Simulation summary

Crystal  Symmetry  System  Functional  Workfunction [eV]
(1 0 0) InPd₆Ti surface  P4/mmm  top layer 4 Pd, then TiPd₂In  r²SCAN  4.75
MnCo3Al2  P-3m1  (10-10) surface, ending in MnCo2Al over Co2Al2  r²SCAN  4.31
(1 1 0) SnHf₂Y surface  Cmcm  top layer Hf, then Hf and Y  r²SCAN  3.48
(1 1 1) pyrochlore Ir₂Bi₂O₇ surface  -  top layer 3 O, then O  r²SCAN  5.75
(1 1 0) SnV₇ surface  I4/mmm  top layer V₃Sn, then 4 V  r²SCAN  3.58
LaPt  Cmcm  (110) surface, ending in La over Pt  r²SCAN  2.18
(1 1 0) Pt₄B₃ surface  C2/c  top layer B, then Pt and PtB  r²SCAN  5.33
Ca2Pt2Ag  Immm  (101) surface, ending in Ca over 2 Pt  r²SCAN  2.37
(0 0 1) Os₂HoSi₂ surface  I4/mmm  top layer Si, then 2 Os  r²SCAN  4.96
(1 0 0) skutterudite RhP₃ surface  -  top layer a half layer of P, then P and Rh  r²SCAN  5.37
(011̄2) Al₇Au₃Nd surface  R3̄c  top layer Al, then Al and AuAl  r²SCAN  4.00
(1 1 0) Ir₂WTi₃ surface  Cmmm  top layer a half layer of Ir, then Ti and W  r²SCAN  4.28
Mo9Se11  P63/m  (10-11) surface, ending in Se (out of MoSe) over Se, Mo (out of MoSe) and 2 Se  r²SCAN  5.51
CePdGa3  Cmcm  (110) surface, ending in Ga over 2 Ga  r²SCAN  4.19
(0 0 1) AlNi₂ScY surface  Imm2  top layer a half layer of Sc, then Ni₂Al  r²SCAN  3.29
(1 1 1) AuLi₃ surface  Fm3̄m  top layer Li, then Li and Au  r²SCAN  2.74
(0001) AuCuBa₂Sb₂ surface  P6̄m2  top layer a half layer of Ba, then CuSb  r2SCAN+rVV10  1.54
(101̄2) RuZrCaO₆ surface  P3̄1c  top layer O, then O and O  r²SCAN  6.06
(1 0 0) Nb₃Sc₂Si₄ surface  Pnma  top layer Si, then 4 Sc  r²SCAN  3.38
Mo2Cu3Ga8  I-43d  (100) surface, ending in Mo2Cu over 4 Ga  r²SCAN  3.79
(1 0 0) Co₄FeMn₃ surface  P4/mmm  top layer Mn₃Fe, then 4 Co  r²SCAN  3.85
(0 1 0) Au₂PdNiBa₈ surface  P2/m  top layer Ba₂Pd, then Ba₂Au  r²SCAN  2.30
Ba3AlO  Pm-3m  (111) surface, ending in O over Ba3Al  r2SCAN+rVV10  2.51
(1 1 0) GaTh₂ surface  I4/mcm  top layer 2 Th, then Th  r²SCAN  2.78
NpOs2  Fd-3m  (111) surface, ending in half a plane of Np over Os  r²SCAN  3.59
(101̄1) CuPtSr₂P₂ surface  P6̄m2  top layer a half layer of Sr, then Cu  r²SCAN  2.46
(1 1 1) HgBa surface  Pm3̄m  top layer Ba, then Hg  r²SCAN  2.22
(0 0 1) Ga₂CuY₂ surface  C2/m  top layer Y, then Cu  r²SCAN  3.16
(0 1 0) SnIn₂PdIr₂Y₃ surface  Amm2  top layer a half layer of In, then YPdSn  r²SCAN  3.93
(0 0 1) LaB₂C₂ surface  P4/mbm  top layer B₂C₂, then La  r²SCAN  5.79
(0 1 0) WBiY₂O₈ surface  Cmmm  top layer 2 O, then Y₂BiWO₄  r²SCAN  5.98
YMg10Ag2  Fmmm  (011) surface, ending in YMg4 over Mg  r²SCAN  3.82